First-principles data

formula, symmetry, method, result
Ga₄AuTi₅, P4/mmm, r2SCAN, Ti 3d projected DOS at the Fermi level (states/eV per Ti atom) 1.00; Au 5d projected DOS at the Fermi level (states/eV per Au atom) 0.12; Ga 4s projected DOS at the Fermi level (states/eV per Ga atom) 0.012; Ga 4p projected DOS at the Fermi level (states/eV per Ga atom) 0.13
Ni₂Gd₃, C2/m, r2SCAN, Gd 5d projected DOS at the Fermi level (states/eV per Gd atom) 0.86; Gd 4f projected DOS at the Fermi level (states/eV per Gd atom) 0.029; Ni 3d projected DOS at the Fermi level (states/eV per Ni atom) 0.36
Zn₂RhLa₂, C2/m, r2SCAN, La 5d projected DOS at the Fermi level (states/eV per La atom) 1.07; La 4f projected DOS at the Fermi level (states/eV per La atom) 0.10; Rh 4d projected DOS at the Fermi level (states/eV per Rh atom) 0.26; Zn 3d projected DOS at the Fermi level (states/eV per Zn atom) 0.010
Zn₂CuIr, I4/mmm, r2SCAN, Ir 5d projected DOS at the Fermi level (states/eV per Ir atom) 0.38; Cu 3d projected DOS at the Fermi level (states/eV per Cu atom) 0.067; Zn 3d projected DOS at the Fermi level (states/eV per Zn atom) 0.011